DFT results

When a 2D sheet of BiSb3Se4Te2 is calculated with HSE06@PBE, the ionisation energy is 5.7 eV.